Within r²SCAN molecular dynamics, the recoil ejection of SiF(OH) from the surface of 9.7 nm⁻² geminal-silanol α-quartz SiO2(0001) modified by 0.7 nm⁻² HF (whole SiF(OH) group kicked along the outward surface normal, 2 Si–O bonds to the surface, group's Si atom 3.17 Å below the topmost atom, 1.44 nm² cell, 0 K) (remark: not checked against measurements) is found to have a residual outward E_trans of escaped SiFO(OH) (est., E_recoil = 19.86 eV) of 1.74 eV.